Computed values

Crystal, Symmetry, System, Theory, Formation energy [eV per atom], observed
Y2MnCo3 intermetallic, C2/c, -, r²SCAN, -0.10, -
Y7Te8Br5, Cm, -, r²SCAN+rVV10, -1.77, -
SrCrHO2, P3121, -, PBE, -1.80, -
Cs4Sn9 intermetallic, I4mm, NM calculation, PBE, -0.27, -
TlSbTe2 (thallium antimony telluride), R-3m, -, r²SCAN, -0.25, -
Sr2Pt intermetallic, Pa-3, -, PBE, -0.64, -
CsAlI4 (cesium tetraiodoaluminate), P63mc, -, r²SCAN+rVV10, -1.12, -
TiO2 (titanium dioxide), I4/mmm, -, HSE06, -3.18, TiO2 (TiO2 type): formation enthalpy -945 kJ/mol